{"formula": "monoclinic ordered Ba0.25Sr0.75CdIn", "sg": "Pm, No. 6", "xc": "DFT (PBEsol)", "volume [Å³ per atom]": 29}
{"formula": "orthorhombic HgZn2Te3 (mercury zinc telluride)", "sg": "Imm2, No. 44", "xc": "PET-OMAD-S+D3(BJ) (machine-learned potential)", "volume [Å³ per atom]": 29}
{"formula": "monoclinic Cd2HgSe3 (cadmium mercury selenide)", "sg": "Cc, No. 9", "xc": "Stillinger-Weber (force field)", "volume [Å³ per atom]": 28}
{"formula": "In2B2P3Sb", "sg": "R3m", "xc": "TM", "volume [Å³ per atom]": 20}
{"formula": "tetragonal WRu2Ge (tungsten ruthenium germanide)", "sg": "P4/mmm, No. 123", "xc": "DFT (PBEsol)", "volume [Å³ per atom]": 14}
{"formula": "rhombohedral intermetallic SrNi2Cd", "sg": "R-3m, No. 166", "xc": "DFT (PBEsol)", "volume [Å³ per atom]": 21}
{"formula": "tetragonal WMoN (tungsten molybdenum nitride)", "sg": "P4/nmm, No. 129", "xc": "optB88-vdW", "volume [Å³ per atom]": 12}
{"formula": "orthorhombic As2 In3 P1", "sg": "Imm2, No. 44", "xc": "GFN1-xTB (tight binding)", "volume [Å³ per atom]": 28}
{"formula": "orthorhombic Ge1 Ru3 Si3 Zr2", "sg": "Amm2, No. 38", "xc": "r2SCAN meta-GGA", "volume [Å³ per atom]": 15}
{"formula": "Nb6IrAl", "sg": "Pm-3", "xc": "DFT (PBEsol)", "volume [Å³ per atom]": 17}
{"formula": "tetragonal YZnNiGe2 (yttrium zinc nickel germanide)", "sg": "I-4m2, No. 119", "xc": "HSE06 hybrid DFT", "volume [Å³ per atom]": 17}
{"formula": "Cd5HgTe6", "sg": "P3m1", "xc": "Stillinger-Weber (force field)", "volume [Å³ per atom]": 34}
{"formula": "Ba2AuP", "sg": "Fm-3m", "xc": "r2SCAN meta-GGA", "volume [Å³ per atom]": 31}
{"formula": "orthorhombic Cs2HfSe3 (cesium hafnium selenide)", "sg": "Cmcm, No. 63", "xc": "MACE-MPA-0+D3(BJ) (machine-learned potential)", "volume [Å³ per atom]": 37}
{"formula": "delafossite PtCoO2", "case": "+3% (10-10) biaxial strain", "xc": "r2SCAN meta-GGA", "volume [Å³ per atom]": 11}
{"formula": "monoclinic ordered Zn0.5Cd0.5P2", "sg": "Pc, No. 7", "xc": "r2SCAN+D3(BJ)-ATM", "volume [Å³ per atom]": 21}